Computed values

DFT (r2SCAN) predicts that the (111) surface of Zr6In2N (space group Fm-3m) (15.4 Å film) has an E_vac − E_F of 4.12 eV.

DFT (r2SCAN) gives Si substituting for Ga in In2Ga2AlSb5 (space group I-4m2) (1 in 6) (remark: doubtful) a substitution energy of 1.56 eV.

rVV10 gives an isolated sheet of orthorhombic Pd2S3 (space group Pmmn, #59) (2 layers) a valence band maximum below the vacuum level of 5.10 eV.

DFT (PBEsol) predicts that orthorhombic Mn3Ir3Co3PbSi2 (space group Imm2, #44) has a magnetic moment per atom of 0.94 Bohr magnetons per atom.

r²SCAN+D3(BJ) predicts that a phosphorus substitutional on carbon (P_C) (site 2 of 2) in cubic Si8C7Ge (space group F-43m, #216) (1 in 28) (remark: doubtful) has a substitution energy of 0.80 eV.

DFT (r2SCAN) predicts that a (0 1 0)-oriented monoclinic Cd4SSe3 surface (space group C2/m, #12) (7.9 Å film) has a valence band maximum below the vacuum level of 5.29 eV.

PET-OMat-S (machine-learned potential) predicts that tetragonal YZr3Cu2 (space group P4mm, #99) has a B_0 of 87 GPa.

DFT (PBEsol) gives tetragonal Zn5S2Te3 (space group I-4m2, #119) a computed minimum direct band gap of 1.117 eV.

DFT (PBEsol) predicts that monoclinic Ba2ZnBi2 (space group C2/c, #15) has a computed ε(lowest unoccupied) − ε(highest occupied) of 0.079 eV.

PBEsol+DMFT predicts that tetragonal Cu2SiSe4 (space group I-42m, #121) has a largest lasting magnetic moment of any d shell in the paramagnetic regime of 0.024 Bohr magnetons, a largest instantaneous d-shell magnetic moment of 0.434 Bohr magnetons and a m*/m_band of 1.010.

DFT (r2SCAN) gives a (0 1 0)-oriented orthorhombic Cs2PdTe2 surface (space group Immm, #71) (8.2 Å film) a computed minimum direct band gap of 1.467 eV.

DFT (PBEsol) gives WCrFeAl (space group F-43m) a unit-cell parameter a of 5.862 Å, a density of 10.51 g cm⁻³, an average nearest-neighbor distance ⟨d_NN⟩ of 2.539 Å and a shortest interatomic distance d_min of 2.539 Å.

DFT (r2SCAN) gives a (11-20)-oriented hexagonal Hf2CSi surface (space group P6_3/mmc, #194) (8.1 Å film) an E_vac − E_F of 3.40 eV.

r²SCAN+rVV10 gives a (11-20)-oriented rhombohedral Co3Pd2Ni3 surface (space group R3m, #160) (6.4 Å film) a magnetic moment per atom of 1.12 Bohr magnetons per atom.

mBEEF gives a tantalum substitutional on niobium (Ta_Nb) in 1T-NbS2 (1 in 9) a density of states within about 0.4 eV of the Fermi energy of 0.486 states/eV per atom.

r²SCAN+rVV10 gives zinc-blende CdS (space group F-43m) a computed widest band gap in the vicinity of the Fermi level of 1.469 eV and a computed ε(lowest unoccupied) − ε(highest occupied) of 1.469 eV. In experiments on CdS (F-43m), the band gap is 2.42 eV (sphalerite, 298 K).

DFT (r2SCAN) predicts that a slab model of the (110) surface of Cs2NaTiBr6 (about 8 Å thick, with I for the outermost Br) has a magnetic moment per atom of 0.10 Bohr magnetons per atom.

DFT (PBEsol) gives orthorhombic Ta3Cu2 (space group Fmmm, #69) (remark: doubtful: it relaxed to a cell whose proportions differ from the given one's by over 8%) a computed band gap of 0.00 eV.

DFT (PBEsol) gives an iridium substitutional on platinum (Ir_Pt) (next to 2 Ag and 10 Pt) in hexagonal Pt13Ag3 (space group P-6m2, #187) (1 in 26) a substitution energy of 0.47 eV.

DFT (r2SCAN) gives a (0001)-oriented rhombohedral Fe surface (space group R-3m, #166) (13.5 Å film) an E_vac − E_F of 5.21 eV. Experiment gives Fe (Im-3m) a work function of 4.81 eV.

DFT (r2SCAN) predicts that a tantalum substitutional on titanium (Ta_Ti) in tetragonal TiNb2Ru3 (space group P4/mmm, #123) (1 in 4) has a density of states within about 0.4 eV of the Fermi energy of 0.878 states/eV per atom.

DFT (PBEsol) predicts that monoclinic Ti4CoIr3Ge4 (space group Pm, #6) has a mean atomic volume of 14.6 Å³ per atom.

hybrid DFT (HSE06) predicts that a neutral Ga-on-La antisite in LaRh2CoGa4 (space group R-3m) (32-atom cell) has a density of states within about 0.4 eV of the Fermi energy of 0.367 states/eV per atom.

PET-OMat-S (machine-learned potential) predicts that a niobium substitutional on molybdenum (Nb_Mo) in Chevrel-phase Mo3S4 (1 in 12) has a substitution energy of -0.37 eV.